Calculated properties

reaction Ru(cymene)(tmm)* → Ru(cymene)* + tmm* on Ru(0001) precovered with 1.9 tmm per nm², 1.59 nm² cell, cymene: p-cymene, tmm: trimethylenemethane
functional: RPBE//rev-vdW-DF2
remark: the clean surface's value is doubtful; only an estimate, as no saddle converged; it binds differently on the clean surface
TS energy shift, covered minus clean surface, gas-referenced: 1.77 eV

the reaction SiH3N(CH3)2* → N(CH3)2* + SiH3* on Si-terminated NiSi2(111) precovered with 15.6 Ni per nm², 1.15 nm² cell
functional: rev-vdW-DF2
remark: this method missed its lab check on clean surfaces' barriers; it binds differently on the clean surface; the clean surface's value is doubtful
TS energy shift, covered minus clean surface, gas-referenced: -0.68 eV

reaction AlH(CH3)2* → Al(CH3)2* + H* on Al/Sc-terminated Al3Sc(111) precovered with 2.5 (MeCp) per nm², supercell area of 2.03 nm²
functional: r2SCAN+rVV10//rev-vdW-DF2
remark: the same calculation in rev-vdW-DF2 missed its lab check on clean surfaces' barriers; the surface itself rearranges; the layer rearranges into a higher form than its reference, and a lower one may exist; may include a further rebuilding of the surface; the clean surface was searched harder than the layer; the clean surface's cell may differ in width
TS energy shift, covered minus clean surface, gas-referenced: 0.68 eV

dissociation of adsorbed N2H4 into 2 adsorbed NH2 on Mo(321) at a Cp precoverage of 2.4 nm⁻², supercell area of 1.67 nm²
functional: rev-vdW-DF2
remark: this method missed its lab check on clean surfaces' barriers; the layer has a lower arrangement that the search missed; the clean surface's cell may differ in width
TS energy shift, covered minus clean surface, gas-referenced: 0.60 eV

reaction O2* → 2 O* on Si-terminated Mo3Si(110) precovered with 17.0 O per nm², supercell area of 1.35 nm²
functional: r2SCAN+rVV10//rev-vdW-DF2
remark: the same calculation in rev-vdW-DF2 missed its lab check on clean surfaces' barriers; the layer has a lower arrangement that the search missed; the surface itself rearranges; counts from the reactant's rearranged layer; the search may have missed a lower arrangement of the layer; may include a further rebuilding of the surface; the clean surface's value is doubtful
TS energy shift, covered minus clean surface, gas-referenced: -0.43 eV

reaction IrCp(CO)2* → Ir(cyclo[CCHCHCHCH])(CO)2* + H* on Ir(111) precovered with 7.4 O per nm², supercell area of 1.61 nm²
functional: RPBE//rev-vdW-DF2
remark: the barrier may be far too high, as the path may not begin at the reactant's lowest pose; it binds differently on the clean surface
TS energy shift, covered minus clean surface, gas-referenced: 2.48 eV

reaction Co(tmeda)Cl2* → Co(CH3N(CH2)CH2CH2N(CH3)CH3)Cl2* + H* on Co/Si-terminated CoSi(100) precovered with 14.1 Si per nm², 1.56 nm² cell, tmeda: tetramethylethylenediamine
functional: r2SCAN+rVV10//rev-vdW-DF2
remark: the same calculation in rev-vdW-DF2 missed its lab check on clean surfaces' barriers; the surface itself rearranges; the energy of spin polarization is rev-vdW-DF2's; the clean surface was searched harder than the layer; the slab's lower magnetic state isn't used; it binds differently on the clean surface
TS energy shift, covered minus clean surface, gas-referenced: 2.17 eV

the reaction HCl* → Cl* + H* on Si-terminated NbSi2(10-12) precovered with 13.7 F per nm², 1.53 nm² cell
functional: optB88-vdW//rev-vdW-DF2
remark: the same calculation in rev-vdW-DF2 missed its lab check on clean surfaces' barriers; the surface itself rearranges; the layer rearranges into a higher form than its reference, and a lower one may exist; may include a further rebuilding of the surface; the clean surface was searched harder than the layer; the clean surface's value is doubtful
TS energy shift, covered minus clean surface, gas-referenced: 0.22 eV

IrCl(CO)3* dissociation to IrCl(CO)2* + CO* on Ir-precovered IrAl(110) (Al/Ir termination, 15.6 Ir adatoms nm⁻²), supercell area of 1.02 nm²
functional: rev-vdW-DF2
remark: this method missed its lab check on clean surfaces' barriers; the barrier may be far too high, as the path may not begin at the reactant's lowest pose; the clean surface's value is doubtful
TS energy shift, covered minus clean surface, gas-referenced: -0.52 eV

reaction Rh(C2H4)2(acac)* → Rh(C2H4)(acac)* + C2H4* on Rh(111) precovered with 15.9 Zn per nm², 1.57 nm² cell, acac: acetylacetonate
functional: rev-vdW-DF2
remark: this method missed its lab check on clean surfaces' barriers; it binds differently on the clean surface; the clean surface's value is doubtful
TS energy shift, covered minus clean surface, gas-referenced: 1.98 eV

reaction Ti(C6H6)2* → Ti(cyclo[CCHCHCHCHCH])(C6H6)* + H* on Si-terminated C54-TiSi2(111) precovered with 7.7 CH3 per nm², supercell area of 1.82 nm²
functional: r2SCAN+rVV10//rev-vdW-DF2
remark: the same calculation in rev-vdW-DF2 missed its lab check on clean surfaces' barriers; the surface itself rearranges; the layer rearranges into a higher form than its reference, and a lower one may exist; the barrier may be too low, as DFT didn't follow the whole path; it binds differently on the clean surface
TS energy shift, covered minus clean surface, gas-referenced: 2.34 eV

dissociation of adsorbed RuF5 into adsorbed RuF4 and F on the H-covered, Al-terminated RuAl(100) surface (14.9 H nm⁻²), supercell area of 1.07 nm²
functional: RPBE//rev-vdW-DF2
remark: the layer rearranges into a higher form than its reference, and a lower one may exist; the clean surface's value is doubtful
TS energy shift, covered minus clean surface, gas-referenced: -0.03 eV

reaction H2* → 2 H* on Si-terminated PtSi(011) (axes b < a < c) precovered with 11.4 F per nm², supercell area of 1.58 nm²
functional: RPBE//rev-vdW-DF2
remark: the layer has a lower arrangement that the search missed; the surface itself rearranges; counts from the reactant's rearranged layer; the search may have missed a lower arrangement of the layer; may include a further rebuilding of the surface; the layer is metastable; the clean surface was searched harder than the layer
TS energy shift, covered minus clean surface, gas-referenced: 1.24 eV

SiH3N(CH3)2* → SiH2N(CH3)2* + H* on the Si-terminated CoSi2(111) surface with 3.6 CO/nm² preadsorbed, supercell area of 1.12 nm²
functional: rev-vdW-DF2
remark: this method missed its lab check on clean surfaces' barriers; the clean surface was searched harder than the layer; the clean surface's value is doubtful
TS energy shift, covered minus clean surface, gas-referenced: 0.19 eV

the reaction Si2H6* → SiH3SiH2* + H* on Si-terminated tetragonal MoSi2(112) precovered with 4.0 PF3 per nm², 1.24 nm² cell
functional: r2SCAN+rVV10//rev-vdW-DF2
remark: the same calculation in rev-vdW-DF2 missed its lab check on clean surfaces' barriers; the layer has a lower arrangement that the search missed; the surface itself rearranges; counts from the reactant's rearranged layer; the top may be too high, as its layer is in a higher form than the reactant's; the search may have missed a lower arrangement of the layer; it binds differently on the clean surface
TS energy shift, covered minus clean surface, gas-referenced: -0.13 eV

SiH3N(CH3)2* → N(CH3)2* + SiH3* on tetragonal WSi2(112) (Si-terminated) with 12.9 O/nm² preadsorbed, supercell area of 1.24 nm²
functional: r2SCAN+rVV10//rev-vdW-DF2
remark: the same calculation in rev-vdW-DF2 missed its lab check on clean surfaces' barriers; the surface itself rearranges; may include a further rebuilding of the surface; it binds differently on the clean surface
TS energy shift, covered minus clean surface, gas-referenced: 1.09 eV